r2SCAN meta-GGA run on Li6CSe [P-6m2], on the lattice of Li6CS (remark: doubtful) finished: mean distance d_avg of the 11 nearest atoms from the Se site = 2.585 Å